Simulation summary

formula & space group & system & method & result \\
\hline
monoclinic HfZrO4 (hafnium zirconium oxide) & No. 4 & Hf 4f core level, reference: hafnium, in space group 194 & r²SCAN & core-level-to-VBM binding energy difference 14.32 eV; core-level ΔE_b 0.12 eV; core-level binding energy shift due to initial-state effects -1.77 eV; relaxation contribution to the binding energy shift 1.89 eV \\
Zn2SiO4-III & - & O 1s core level, reference: IrO2, in space group 136 & r²SCAN & core-level-to-VBM binding energy difference 529.21 eV; core-level ΔE_b -0.79 eV; core-level binding energy shift due to initial-state effects -3.23 eV; relaxation contribution to the binding energy shift 2.44 eV \\
monoclinic Ru2SeS3 & No. 4 & Se 3d5/2 core level & HSE & core-level-to-VBM binding energy difference 53.30 eV \\
layered perovskite Sr2Nb2O7 & No. 36 & Sr 3d5/2 core level & HSE & core-level-to-VBM binding energy difference 129.39 eV \\
Li8TaNb7O24 & R3 & Nb 3d5/2 core level & HSE & core-level-to-VBM binding energy difference 202.71 eV \\
spinel ZnGa2O4 & Fd-3m & Ga 2p core level, reference: gallium, in space group 64 & r²SCAN & core-level-to-VBM binding energy difference 1115.10 eV; core-level ΔE_b -1.30 eV; core-level binding energy shift due to initial-state effects -3.47 eV; relaxation contribution to the binding energy shift 2.18 eV \\
LaYO3 & Ibca & Y 3d core level, reference: yttrium, in space group 194 & r²SCAN & core-level-to-VBM binding energy difference 154.85 eV; core-level ΔE_b -0.95 eV; core-level binding energy shift due to initial-state effects -3.30 eV; relaxation contribution to the binding energy shift 2.34 eV \\
LT-ZrMo2O8 & - & Zr 3d5/2 core level & HSE & core-level-to-VBM binding energy difference 177.91 eV \\
Ge2TeSe & R-3m & Ge 3d core level, reference: germanium, in space group 227 & r²SCAN & core-level-to-VBM binding energy difference 30.11 eV; core-level ΔE_b 0.75 eV; core-level binding energy shift due to initial-state effects 0.89 eV; relaxation contribution to the binding energy shift -0.13 eV \\
orthorhombic Bi2Ga4O9 (bismuth gallium oxide) & No. 55 & Ga 2p3/2 core level & HSE & core-level-to-VBM binding energy difference 1111.79 eV \\
CaAl2O4-II & - & O 1s core level, reference: IrO2, in space group 136 & r²SCAN & core-level-to-VBM binding energy difference 528.30 eV; core-level ΔE_b -1.70 eV; core-level binding energy shift due to initial-state effects -4.37 eV; relaxation contribution to the binding energy shift 2.67 eV \\
Y3ScO6 & R-3 & Y 3d5/2 core level & HSE & core-level-to-VBM binding energy difference 152.79 eV \\
tetragonal AgGaS2 & - & Ag 3d5/2 core level & HSE & core-level-to-VBM binding energy difference 364.81 eV \\
tetragonal Li2SrGeS4 & No. 121 & Sr 3d core level, reference: strontium, in space group 225 & r²SCAN & core-level-to-VBM binding energy difference 132.90 eV; core-level ΔE_b -1.30 eV; core-level binding energy shift due to initial-state effects -2.71 eV; relaxation contribution to the binding energy shift 1.40 eV \\
chalcopyrite InGaP2 & - & P 2p3/2 core level & HSE & core-level-to-VBM binding energy difference 127.84 eV \\
Ba2ZnO3 & C2/c & O 1s core level, reference: IrO2, in space group 136 & r²SCAN & core-level-to-VBM binding energy difference 527.77 eV; core-level ΔE_b -2.23 eV; core-level binding energy shift due to initial-state effects -3.48 eV; relaxation contribution to the binding energy shift 1.25 eV \\
orthorhombic TaV2O6 (tantalum vanadium oxide) & No. 38 & O 1s core level & HSE & core-level-to-VBM binding energy difference 528.33 eV \\
fergusonite LuNbO4 & C2/c & Nb 3d5/2 core level & HSE & core-level-to-VBM binding energy difference 202.89 eV \\
rhombohedral CdInPS & No. 160 & Cd 3d core level, reference: cadmium, in space group 194 & r²SCAN & core-level-to-VBM binding energy difference 404.48 eV; core-level ΔE_b -0.72 eV; core-level binding energy shift due to initial-state effects -1.68 eV; relaxation contribution to the binding energy shift 0.96 eV \\
Ag2GeO3 & P212121 & O 1s core level & HSE & core-level-to-VBM binding energy difference 528.38 eV \\
monoclinic MgZn7O8 (magnesium zinc oxide) & No. 8 & O 1s core level & HSE & core-level-to-VBM binding energy difference 527.22 eV \\
chalcopyrite CdSnP2 & No. 122 & Cd 3d5/2 core level & HSE & core-level-to-VBM binding energy difference 401.92 eV \\
β-Ca2SiO4 & - & Ca 2p core level, reference: calcium, in space group 225 & r²SCAN & core-level-to-VBM binding energy difference 344.47 eV; core-level ΔE_b -1.73 eV; core-level binding energy shift due to initial-state effects -4.58 eV; relaxation contribution to the binding energy shift 2.86 eV \\
chalcopyrite MgGeAs2 & - & Mg 2p core level, reference: magnesium, in space group 194 & r²SCAN & core-level-to-VBM binding energy difference 49.41 eV; core-level ΔE_b -0.09 eV; core-level binding energy shift due to initial-state effects -0.84 eV; relaxation contribution to the binding energy shift 0.75 eV \\
rhombohedral Te4O9 & No. 148 & O 1s core level, reference: IrO2, in space group 136 & r²SCAN & core-level-to-VBM binding energy difference 528.58 eV; core-level ΔE_b -1.42 eV; core-level binding energy shift due to initial-state effects -2.84 eV; relaxation contribution to the binding energy shift 1.42 eV \\
tetragonal AgHg2AlSe4 (silver mercury aluminum selenide) & No. 121 & Al 2p3/2 core level & HSE & core-level-to-VBM binding energy difference 72.99 eV \\
GaAl3N4 & Pm & Al 2p core level, reference: aluminium, in space group 225 & r²SCAN & core-level-to-VBM binding energy difference 71.44 eV; core-level ΔE_b -1.26 eV; core-level binding energy shift due to initial-state effects -3.08 eV; relaxation contribution to the binding energy shift 1.82 eV \\
Zn2VO(PO4)2 & I4cm & Zn 2p3/2 core level & r2SCAN+U & core-level-to-VBM binding energy difference 1023.68 eV \\
orthorhombic SrSnO3 (strontium tin oxide) & No. 74 & Sr 3d core level, reference: strontium, in space group 225 & r²SCAN & core-level-to-VBM binding energy difference 131.20 eV; core-level ΔE_b -3.00 eV; core-level binding energy shift due to initial-state effects -4.75 eV; relaxation contribution to the binding energy shift 1.75 eV \\
chalcopyrite CuGaTe2 & - & Te 3d5/2 core level & HSE & core-level-to-VBM binding energy difference 569.73 eV \\
orthorhombic VO2 (vanadium oxide) & No. 51 & O 1s core level & r2SCAN+U & core-level-to-VBM binding energy difference 528.72 eV \\
Zn2InPN4 & Pmn21 & Zn 2p core level, reference: zinc, in space group 194 & r²SCAN & core-level-to-VBM binding energy difference 1020.37 eV; core-level ΔE_b -1.43 eV; core-level binding energy shift due to initial-state effects -2.88 eV; relaxation contribution to the binding energy shift 1.45 eV \\